Computed values

HSE06 run on Cu₂MgO₂ (P4₁2₁2, #92) finished: calculated E_g = 2.3 eV
r²SCAN run on Li₃LuO₃ (Pm3̄m, #221) finished: density ρ = 4.94 g cm⁻³, energy relative to competing phases = 127 meV atom⁻¹, cohesive energy of the solid = 5.05 eV/atom
RPBE run on Ti₂GaC MAX phase (P6₃/mmc, #194), compare: mixture finished: volume calculated with the RPBE functional = 14.12 A^3/atom, formation energy computed using the RPBE functional = -0.739 eV/atom
PBE run on Tl₃NbSe₄ (I4̄3m, #217) finished: atomic volume = 33 A^3/atom
r²SCAN run on CsCl-type TiTc finished: shear modulus μ = 73 GPa, Young modulus = 196 GPa
PBE run on Zr₄FeOsB₄ (Pmm2, #25) finished: density ρ = 8.36 g cm⁻³, energy relative to competing phases = 59 meV atom⁻¹, cohesive energy of the solid = 7.02 eV/atom, density of states at the Fermi energy = 0.31 per eV per atom
PBEsol+DMFT at 600 K with a fixed double counting, paramagnetic run on full-Heusler Fe₂TiSb, double counting: fixed, kelvin: 600 finished: DMFT-calculated electronic gap of the paramagnet = 0.0 eV, mass renormalisation factor within DMFT = 2.6, γ_DMFT per f.u. = 55.1 mJ/(mol K²), largest long-lived local moment of the paramagnet along a single axis from dynamical mean-field theory = 0.8 μ_B, largest unscreened (instantaneous) local moment along one axis within DMFT = 1.81 μ_B
r²SCAN run on CaMgRh₂B₂ (P3̄m1, #164) finished: formation energy from the elements = -0.4 eV/atom
r²SCAN run on calcium fluoroberyllate (CaBeF₄) (I4₁/a, #88) finished: formation energy from the elements = -3.9 eV/atom
r²SCAN run on SrRuH₃ (Pm3̄m, #221) finished: magnetic moment = 0.2 μ_B/atom
r2SCAN+rVV10 run on K₃LuI₆ (C2, #5) finished: atomic volume = 46 A^3/atom
r²SCAN run on Na₂Cd(CO₃)₂ (R3̄, #148) finished: shear modulus μ = 30 GPa, Young modulus = 77 GPa